Sr2YMn2AlO7 (Ima2, no. 46); r²SCAN+U; theoretical direct gap E_g^dir 1.79 eV
Hf3Ga2Al4 (C2/m, no. 12); DFT (r2SCAN); reflectivity for light of wavelength 450 nm 52 %; reflectivity for light of wavelength 550 nm 54 %; reflectivity for light of wavelength 633 nm 53 %; reflectivity for light of wavelength 650 nm 54 %
SrMg2GaSi (I4mm, no. 107); DFT (r2SCAN); ΔH_f -0.4 eV/atom
CaFe2Ga2C (P4/mmm, no. 123); DFT (r2SCAN); worst-axis ρ_0λ 33.2 ×10⁻¹⁶ Ω m²
SrMg2Sn (P4/nmm); DFT (r2SCAN); number of electrons in occupied 5s states per Sn atom 1.7; E_F-referenced center of mass of the occupied Sn 5s partial DOS -7.56 eV; number of electrons in occupied 5p states per Sn atom 4.5; E_F-referenced center of mass of the occupied Sn 5p partial DOS -2.17 eV
Ir3Te4S2 (C2/m, no. 12); DFT (r2SCAN); DOS(E_F) 0.17 per eV per atom
RbClO4 (Pnma); DFT (r2SCAN); mean Bader charge on rubidium atoms 0.92 e; mean Bader charge on chlorine atoms 3.33 e; mean Bader charge on oxygen atoms -1.06 e
MgAgGa14 (P4/mmm, no. 123); DFT (r2SCAN); width of the photon-energy range with hyperbolic dispersion 0.00 eV; avg. Im ε_inter for λ from 800 to 2500 nm 128
Rb3Hg2Cl5F2 (I4/mmm, no. 139); r²SCAN+rVV10; ΔH_f -1.8 eV/atom
BaLaNi10 (Pmmm, no. 47); DFT (r2SCAN); ΔH_f -0.1 eV/atom
MoRh6Sn (P4/mmm, no. 123); DFT (r2SCAN); single-crystal elastic constant C11 396 GPa; single-crystal elastic constant C12 187 GPa; single-crystal elastic constant C13 182 GPa; single-crystal elastic constant C33 370 GPa; single-crystal elastic constant C44 142 GPa; single-crystal elastic constant C66 177 GPa
Eu2CuGe4O12 (P-1, no. 2); r²SCAN+U; average Bader volume of Eu 15.3 Å^3; average Bader volume of Cu 10.7 Å^3; average Bader volume of Ge 7.9 Å^3; average Bader volume of O 15.5 Å^3
Zr5Al4 (P6_3/mcm, no. 193); DFT (r2SCAN); free-carrier plasma frequency 2.80 eV; rms electron group velocity at E_F 3.00 ×10⁵ m/s; resistivity–mean free path product (ρλ) 19.8 ×10⁻¹⁶ Ω m²; minimum plasma frequency 2.22 eV; highest plasma frequency ω_p in any direction 3.71 eV; ρλ product along the best axis 12.0 ×10⁻¹⁶ Ω m²
AgBeAsO4 (I-4); r²SCAN shifted to the HSE06 gap; photon energy hν at the 1 per micron onset of direct absorption 4.44 eV; theoretical E_onset − E_g 0.86 eV; photon energy hν at the 10 per micron onset of direct absorption 6.09 eV; linear absorption coefficient (direct transitions, 589 nm) 0.00 per μm; theoretical maximum power conversion efficiency of a 0.5 μm thick solar cell from direct absorption 0.0 %
NaAg2SbBr8 (P2/m, no. 10); r²SCAN+rVV10; theoretical energy band gap 0.0 eV
Ba2Mg2Zn3 (C2/m, no. 12); DFT (r2SCAN); mean Bader charge on barium atoms 0.92 e; mean Bader charge on magnesium atoms 0.99 e; mean Bader charge on zinc atoms -1.27 e
MgTa4Ru5 (P4/mmm, no. 123); DFT (r2SCAN); total spin mag. moment incl. SO coupling 0.90 μB per formula unit
Ag2(HF)2(HF2)F2 (C2/c, no. 15); r²SCAN shifted to the HSE06 gap; theoretical E_onset − E_g 0.00 eV; photon energy hν at the 10 per micron onset of direct absorption 0.84 eV; linear absorption coefficient (direct transitions, 589 nm) 1.3 per μm; theoretical maximum power conversion efficiency of a 0.5 μm thick solar cell from direct absorption 20.4 %
RbPuF5 (C2/c); DFT (r2SCAN); electron m* (∥ c) 5.6 m₀
La3GdHf4O14 (R-3m); DFT (r2SCAN); saturation magnetization 0.27 T
La6OsCl10 (P-1, no. 2); r²SCAN+rVV10; effective electron mass at 18° to the [111] direction 2.1 m₀; effective electron mass at 16° to the [11−1] direction 3.6 m₀; effective electron mass at 12° to the [1−10] direction 5.8 m₀
SrPbCdO4 (P2/m); DFT (r2SCAN); V_zz at the Sr nucleus -8.01 ×10²¹ V/m²; strontium electric field gradient (EFG) asymmetry parameter 0.74; Sr quadrupolar coupling constant C_Q (absolute value) 59.1 MHz; highest-frequency Sr NQR line 9.39 MHz; V_zz at the Cd nucleus 6.10 ×10²¹ V/m²; cadmium electric field gradient (EFG) asymmetry parameter 0.45
Ti4MnSb2 (I4/mcm, no. 140); DFT (r2SCAN); Mn quadrupolar coupling constant C_Q (absolute value) 12.0 MHz; highest-frequency Mn NQR line 3.59 MHz; V_zz at the Sb nucleus 9.15 ×10²¹ V/m²; antimony electric field gradient (EFG) asymmetry parameter 0.10; Sb quadrupolar coupling constant C_Q (absolute value) 120 MHz; highest-frequency Sb NQR line 36.0 MHz
Y2ScRhAl3Si2 (Amm2, no. 38); DFT (r2SCAN); DOS(E_F) 0.28 per eV per atom